Task: estimate the DFT-r2SCAN result for Sb incorporated on the Se sublattice in Hg1 Mg3 Se4 in P-43m (1 out of 16).
Answer: net spin magnetic moment per cell 1 Bohr magnetons and maximum site-projected spin moment 0.288 Bohr magnetons

Task: estimate the DFT-r2SCAN result for neutral Zn on the Sc site (site 3 of 3) in Ge1 N8 Sc6 Zn1 in P-42m (supercell size: 32 atoms) (remark: doubtful: the k-mesh, or the interpolation on it, may be too coarse).
Answer: net spin magnetic moment per cell 0.330 Bohr magnetons and maximum site-projected spin moment 0.057 Bohr magnetons

Task: estimate the AK13 result for vanadium incorporated on the Sc sublattice in 2H-ScCuO2 in P6_3/mmc (1 out of 8).
Answer: net spin magnetic moment per cell 2.001 Bohr magnetons and maximum site-projected spin moment 1.928 Bohr magnetons

Task: estimate the DFT-PBEsol result for Hf substituting for V in CoVO4 in C2/m (1 in 6).
Answer: net spin magnetic moment per cell 0.989 Bohr magnetons and maximum site-projected spin moment 0.410 Bohr magnetons

Q: What does DFT-HSE06 give for a neutral missing B atom in B1 Ga4 P5 in R3m (supercell size: 40 atoms) (remark: doubtful)?
A: The net spin magnetic moment per cell is 1 Bohr magnetons.

Task: estimate the HLE16 result for a neutral missing Cl atom in As2 Ba4 Cl1 I1 in P2/m (supercell size: 32 atoms).
Answer: net spin magnetic moment per cell 0.997 Bohr magnetons and maximum site-projected spin moment 0.020 Bohr magnetons

Task: estimate the DFT-r2SCAN result for Cd incorporated on the Li sublattice in Br4 Li2 Mn1 in Cmmm (1 out of 8) (remark: doubtful).
Answer: net spin magnetic moment per cell 19 Bohr magnetons

Task: estimate the DFT-PBEsol result for Mn incorporated on the Cu sublattice in As2 Cu1 In3 Te2 in P-4m2 (1 out of 4) (remark: doubtful: the moment doesn't fit the electron count, so bands are partly filled on this k-mesh).
Answer: net spin magnetic moment per cell 4.75 Bohr magnetons and maximum site-projected spin moment 4.134 Bohr magnetons